Fe2NiNO (I4mm, No. 107), (110) slab, 4.0-Å-thick slab
functional: DFT-PBE
spin polarisation near the Fermi level: -52.12 %
largest spin moment on one atom: 3.292 μB

HfTi3O8 (P2, No. 3), Nb-on-Ti substitution (NbTi) (site 2 of 3), 1/6 substitution
functional: DFT-PBEsol
substitution energy: 1.56 eV

hexagonal lithium iodide, (10-10) slab, 4.0-Å-thick slab
functional: DFT-PBE
surface energy: 0.09 J/m2

Ba3GeO5 (I4/mcm, No. 140)
functional: HSE06@PBE
theoretical band gap: 4.56 eV

Sc5Al3N8 (P-6m2, No. 187), neutral N vacancy (VN) (site 4 of 5), calculated in a cell of 48 atoms
functional: DFT (r2SCAN)
mean outward shift of the defect site's first shell of neighbours: 0.044 Å
largest shift of a host atom: 0.164 Å

MnP-type nickel monosilicide, (100) slab, 15.3-Å-thick slab
functional: PBE+D2
remark: doubtful: it includes the strain energy of another functional's geometry
surface energy: 2.68 J/m2

In3AlN4 (P3m1, No. 156), neutral In vacancy (VIn) (site 1 of 3), 32-atom supercell, referenced to the pure elements
functional: DFT-PBE
formation energy: 5.83 eV

HfSnSe4 (P2/m, No. 10)
functional: rev-vdW-DF2
volume: 25.9 Å³/atom

NbTiCN (I-4m2)
functional: MACE-MPA-0 (machine-learned potential)
bulk modulus: 295 GPa

AgBiCrMoO8 (I-4, No. 82)
functional: DFT-PBE
electron effective mass: 1.75 m_e

W2TiMoO8 (Cm, No. 8)
functional: rev-vdW-DF2
density of states within about 0.4 eV of the Fermi level: 0.297 states/eV per atom

LiNbO3-type lithium metatantalate, (11-20) slab, 7.7-Å-thick slab
functional: DFT-PBE
ionization potential: 7.12 eV